{"compound": "Ti6IrIn", "space_group": "Pm-3", "method": "r²SCAN", "elastic constant C11 [GPa]": 216, "elastic constant C12 [GPa]": 98.2, "elastic constant C44 [GPa]": 23.7}
{"compound": "Ag2Al", "space_group": "P-62m", "method": "r²SCAN", "elastic constant C11 [GPa]": 171, "elastic constant C12 [GPa]": 80.2, "elastic constant C13 [GPa]": 71.5, "elastic constant C33 [GPa]": 188, "elastic constant C44 [GPa]": 29.9}
{"compound": "La3Ag3Sb4", "space_group": "I-43d", "method": "r²SCAN+rVV10", "elastic constant C11 [GPa]": 120, "elastic constant C12 [GPa]": 47.6, "elastic constant C44 [GPa]": 41.6}
{"compound": "Pd6Ag2P", "space_group": "Fm-3m", "method": "r²SCAN", "elastic constant C11 [GPa]": 196, "elastic constant C12 [GPa]": 126, "elastic constant C44 [GPa]": 23.4}
{"compound": "C7H13NO2", "space_group": "P-1", "method": "r²SCAN+rVV10", "elastic constant C45 [GPa]": -1.5, "elastic constant C46 [GPa]": -0.7, "elastic constant C56 [GPa]": -2.4}
{"compound": "Nb2Co2AlBi", "space_group": "I-42d", "method": "r²SCAN", "elastic constant C11 [GPa]": 301, "elastic constant C12 [GPa]": 93.1, "elastic constant C13 [GPa]": 88.4, "elastic constant C33 [GPa]": 292, "elastic constant C44 [GPa]": 72.9, "elastic constant C66 [GPa]": 74.9}
{"compound": "La2PdIn8", "space_group": "P4/mmm", "method": "r²SCAN", "elastic constant C11 [GPa]": 108, "elastic constant C12 [GPa]": 35.5, "elastic constant C13 [GPa]": 40.0, "elastic constant C33 [GPa]": 107, "elastic constant C44 [GPa]": 29.5, "elastic constant C66 [GPa]": 32.5}
{"compound": "Y2Cu4AlGe3", "space_group": "P-4m2", "method": "r²SCAN", "elastic constant C11 [GPa]": 190, "elastic constant C12 [GPa]": 45.9, "elastic constant C13 [GPa]": 90.8, "elastic constant C33 [GPa]": 162, "elastic constant C44 [GPa]": 66.5, "elastic constant C66 [GPa]": 61.4}
{"compound": "Ca2MnPt3", "space_group": "R-3m", "method": "r²SCAN", "elastic constant C11 [GPa]": 209, "elastic constant C12 [GPa]": 78.6, "elastic constant C13 [GPa]": 68.2, "elastic constant C33 [GPa]": 210, "elastic constant C44 [GPa]": 40.2, "elastic constant C14 [GPa]": 6.6}
{"compound": "PdSe (palladium(II) selenide)", "space_group": "P42/mbc", "method": "r²SCAN", "elastic constant C11 [GPa]": 171, "elastic constant C12 [GPa]": 72.7, "elastic constant C13 [GPa]": 76.0, "elastic constant C33 [GPa]": 147, "elastic constant C44 [GPa]": 13.7, "elastic constant C66 [GPa]": 24.0}
{"compound": "Fe5Sb(PO4)6", "space_group": "P1", "method": "r²SCAN+U", "elastic constant C44 [GPa]": 50.9, "elastic constant C55 [GPa]": 47.7, "elastic constant C66 [GPa]": 55.0, "elastic constant C14 [GPa]": 11.3, "elastic constant C15 [GPa]": 4.9, "elastic constant C16 [GPa]": -0.7}
{"compound": "Sr2NiAs2", "space_group": "C2/m", "method": "r²SCAN", "elastic constant C44 [GPa]": 30.5, "elastic constant C55 [GPa]": 43.4, "elastic constant C66 [GPa]": 27.9, "elastic constant C15 [GPa]": -6.9, "elastic constant C25 [GPa]": 2.0, "elastic constant C35 [GPa]": -4.4}
{"compound": "Sr3Fe2SnO9", "space_group": "P-3m1", "method": "r²SCAN+U", "elastic constant C11 [GPa]": 289, "elastic constant C12 [GPa]": 95.4, "elastic constant C13 [GPa]": 94.7, "elastic constant C33 [GPa]": 291, "elastic constant C44 [GPa]": 93.7, "elastic constant C14 [GPa]": 3.8}
{"compound": "Ni5B2", "space_group": "C2/c", "method": "r²SCAN", "elastic constant C11 [GPa]": 377, "elastic constant C12 [GPa]": 195, "elastic constant C13 [GPa]": 181, "elastic constant C22 [GPa]": 305, "elastic constant C23 [GPa]": 231, "elastic constant C33 [GPa]": 350}
{"compound": "SrNiF6", "space_group": "R-3m", "method": "r²SCAN+U", "elastic constant C11 [GPa]": 94.9, "elastic constant C12 [GPa]": 51.0, "elastic constant C13 [GPa]": 39.8, "elastic constant C33 [GPa]": 161, "elastic constant C44 [GPa]": 30.2, "elastic constant C14 [GPa]": 2.1}
{"compound": "Rh4Si3P", "space_group": "Pm", "method": "r²SCAN", "elastic constant C11 [GPa]": 421, "elastic constant C12 [GPa]": 114, "elastic constant C13 [GPa]": 124, "elastic constant C22 [GPa]": 266, "elastic constant C23 [GPa]": 169, "elastic constant C33 [GPa]": 365}
{"compound": "Li6OsN4", "space_group": "P42/nmc", "method": "r²SCAN", "elastic constant C11 [GPa]": 193, "elastic constant C12 [GPa]": 47.2, "elastic constant C13 [GPa]": 40.0, "elastic constant C33 [GPa]": 155, "elastic constant C44 [GPa]": 66.1, "elastic constant C66 [GPa]": 61.6}
{"compound": "C8H8HgN4S2", "space_group": "Fdd2", "method": "r²SCAN+rVV10", "elastic constant C44 [GPa]": 4.6, "elastic constant C55 [GPa]": 2.8, "elastic constant C66 [GPa]": 6.9}
{"compound": "KLi4NbO5", "space_group": "P-1", "method": "r²SCAN", "elastic constant C45 [GPa]": -1.9, "elastic constant C46 [GPa]": 0.8, "elastic constant C56 [GPa]": -0.6}
{"compound": "SrBiAs", "space_group": "P21/m", "method": "r²SCAN+rVV10", "elastic constant C11 [GPa]": 86.1, "elastic constant C12 [GPa]": 40.9, "elastic constant C13 [GPa]": 26.7, "elastic constant C22 [GPa]": 71.3, "elastic constant C23 [GPa]": 7.4, "elastic constant C33 [GPa]": 60.4}
{"compound": "Ag2Ir3O8", "space_group": "C2/m", "method": "r²SCAN", "elastic constant C11 [GPa]": 66.1, "elastic constant C12 [GPa]": 61.5, "elastic constant C13 [GPa]": 72.9, "elastic constant C22 [GPa]": 251, "elastic constant C23 [GPa]": 116, "elastic constant C33 [GPa]": 255}
{"compound": "Ag3Al", "space_group": "Pmmn", "method": "r²SCAN", "elastic constant C44 [GPa]": 8.9, "elastic constant C55 [GPa]": 29.6, "elastic constant C66 [GPa]": 25.9}
{"compound": "BiCo4O8", "space_group": "C2/m", "method": "r²SCAN+U", "elastic constant C46 [GPa]": -8.0}
{"compound": "Cu3AuS2", "space_group": "P1", "method": "r²SCAN", "elastic constant C44 [GPa]": 37.7, "elastic constant C55 [GPa]": 23.3, "elastic constant C66 [GPa]": 19.4, "elastic constant C14 [GPa]": 4.1, "elastic constant C15 [GPa]": 2.6, "elastic constant C16 [GPa]": -5.2}
{"compound": "Ca3HfSi2O9", "space_group": "P21/c", "method": "r²SCAN", "elastic constant C11 [GPa]": 212, "elastic constant C12 [GPa]": 81.7, "elastic constant C13 [GPa]": 70.6, "elastic constant C22 [GPa]": 173, "elastic constant C23 [GPa]": 77.0, "elastic constant C33 [GPa]": 198}
{"compound": "Pd8Ge2Te", "space_group": "C2/m", "method": "r²SCAN", "elastic constant C46 [GPa]": 6.7}
{"compound": "Ag2SbTe3", "space_group": "Immm", "method": "r²SCAN+rVV10", "elastic constant C44 [GPa]": 16.5, "elastic constant C55 [GPa]": 32.9, "elastic constant C66 [GPa]": 17.5}
{"compound": "K2Si4O9", "space_group": "P63/m", "method": "r²SCAN", "elastic constant C11 [GPa]": 182, "elastic constant C12 [GPa]": 29.7, "elastic constant C13 [GPa]": 58.1, "elastic constant C33 [GPa]": 285, "elastic constant C44 [GPa]": 46.6}
{"compound": "CaCuP", "space_group": "P63/mmc", "method": "r²SCAN", "elastic constant C11 [GPa]": 201, "elastic constant C12 [GPa]": 48.8, "elastic constant C13 [GPa]": 36.8, "elastic constant C33 [GPa]": 111, "elastic constant C44 [GPa]": 45.6}
{"compound": "C9H9Cl2NO", "space_group": "P-1", "method": "r²SCAN+rVV10", "elastic constant C45 [GPa]": 1.5, "elastic constant C46 [GPa]": 2.0, "elastic constant C56 [GPa]": 3.4}
{"compound": "CaAgSn2", "space_group": "Cmcm", "method": "r²SCAN", "remark": "elastically unstable", "elastic constant C11 [GPa]": 93.1, "elastic constant C12 [GPa]": 25.6, "elastic constant C13 [GPa]": 49.8, "elastic constant C22 [GPa]": 89.1, "elastic constant C23 [GPa]": 33.1, "elastic constant C33 [GPa]": 87.7}
{"compound": "Zr4Ni2In5", "space_group": "P2/m", "method": "r²SCAN", "elastic constant C44 [GPa]": 70.5, "elastic constant C55 [GPa]": 49.0, "elastic constant C66 [GPa]": 75.9, "elastic constant C15 [GPa]": -9.9, "elastic constant C25 [GPa]": 0.4, "elastic constant C35 [GPa]": 5.8}